Computed values

Q: What does GGA-PBEsol give for a neutral S vacancy (next to 4 Zn) in MgZn5S3Se3 (Cm, no. 8) (36-atom supercell, referenced to the pure elements)?
A: The formation enthalpy is 3.79 eV.

Q: What does GGA-PBEsol give for a neutral Zn vacancy (3-fold site) in Sr3Pt4Zn4 (Immm) (33-atom cell, from the pure elements)?
A: The formation enthalpy is 1.37 eV.

Q: What does PET-OMat-S (machine-learned potential) give for a neutral C interstitial defect in CaCu12 (C2/m, no. 12) (supercell of 26 atoms, under calcium-rich conditions)?
A: The formation enthalpy is 1.83 eV.

Q: What does GGA-PBEsol give for a neutral Mo antisite on the Ni site (site 1 of 2) in D022 MoNi3 (supercell of 36 atoms, under molybdenum-rich conditions)?
A: The formation enthalpy is 0.70 eV.

Task: estimate the GGA-PBEsol result for a neutral Co vacancy in FeCo8S8 (Fm-3m, no. 225) (34-atom supercell, referenced to the pure elements).
Answer: formation enthalpy 1.04 eV

Task: estimate the PET-OMat-S (machine-learned potential) result for a neutral Pb interstitial in Pb3Sn2S4Se (Imm2, no. 44) (30-atom supercell, referenced to the pure elements).
Answer: formation enthalpy 1.92 eV

Task: estimate the r2SCAN+SOC result for a neutral Pt-on-V antisite in V2Pt3 (I4/mmm) (25-atom cell, Pt-rich) (remark: doubtful: it includes the strain energy of another functional's geometry).
Answer: formation enthalpy -0.37 eV

Q: What does r²SCAN give for a neutral Mo vacancy (site 2 of 4) in Nb2Mo3 (P4/mmm) (40-atom cell, Mo-rich)?
A: The formation enthalpy is 3.06 eV.

Q: What does r2SCAN+D3(BJ) give for a neutral O interstitial in LiVO2 (I41/amd, no. 141) (32-atom supercell, referenced to the pure elements) (remark: doubtful: it includes the strain energy of another functional's geometry)?
A: The formation enthalpy is 1.32 eV.

Task: estimate the LAK result for a neutral Si vacancy (site 1 of 3) in Si9C (I-4) (30-atom cell, Si-rich) (remark: doubtful: it includes the strain energy of another functional's geometry).
Answer: formation enthalpy 3.91 eV

Task: estimate the SOGGA result for a neutral Ru vacancy (next to 4 Pt and 8 Ru) in Ru5Pt3 (Cmm2) (32-atom cell, Ru-rich) (remark: doubtful: it includes the strain energy of another functional's geometry).
Answer: formation enthalpy 2.05 eV

Q: What does DFT-LDA give for a neutral In vacancy (site 2 of 3) in CsIn5S8 (C2/m, no. 12) (28-atom supercell, referenced to the pure elements) (remark: doubtful: it includes the strain energy of another functional's geometry)?
A: The formation enthalpy is 3.65 eV.

Task: estimate the GGA-PBEsol result for a neutral H vacancy (2-fold site) in Sr2H3B5O11 (C2, no. 5) (42-atom supercell, referenced to the pure elements).
Answer: formation enthalpy 3.29 eV

Q: What does GGA-PBEsol give for a neutral Nb vacancy (next to 12 Nb and 2 Ru) in Nb4Ru (P-1, no. 2) (supercell of 35 atoms, under ruthenium-rich conditions)?
A: The formation enthalpy is 3.20 eV.

Task: estimate the GGA-PBEsol result for a neutral Ga vacancy in GaAlBi2 (R3m, no. 160) (28-atom supercell, referenced to the pure elements).
Answer: formation enthalpy 1.18 eV

Q: What does PET-MAD-S 1.6 (machine-learned potential) give for a neutral Ca vacancy in Ca2CuN2 (I4/mmm, no. 139) (25-atom supercell, referenced to the pure elements)?
A: The formation enthalpy is 5.98 eV.